Simulation summary

Task: estimate the rev-vdW-DF2//r2SCAN+rVV10 result for the reaction Si2H6(g) + H* → SiH3* + SiH4(g) (exchange with a surface group; the molecule's Si atom gives one of its own H atoms to the leaving group, and takes the surface's) at a surface Si atom that is rebonded to a step on H-covered Si(001)-2×1 with rebonded SB steps (in-plane supercell area 4.73 nm²) (remark: not checked against measurements).
Answer: activation barrier (from the adsorbed state) 1.75 eV, transition-state energy (relative to the separated reactants) 1.35 eV, reverse barrier (from the adsorbed products) 1.88 eV and overall barrier (largest rise from any state to a later one, desorption included) 1.75 eV

Q: What does optB88-vdW//r2SCAN+rVV10 give for the reaction C2F3O2* + H2 → CF3COOH + H* at a full inhibitor layer of CF3COOH (bound by CF3COOH + OH* → C2O2F3* + H2O; 0.7 per nm²) on methyl-terminated amorphous SiO2 with residual OH (2.8 Si-CH3 and 1.4 OH per nm²), a model of SiOCH (in-plane cell area 1.45 nm²) (remark: r2SCAN+rVV10 missed its lab check on layers' densities and losses; one patch of a glass that a learned potential made; the slab may have a lower form)?
A: The activation barrier (from the adsorbed state) is 1.88 eV, the transition-state energy (relative to the separated reactants) is 1.73 eV, the reaction energy (from the separated reactants to the adsorbed products) is 0.66 eV, the reaction energy (from the separated reactants to the separated products) is 1.11 eV and the desorption energy of the gaseous product is 0.44 eV.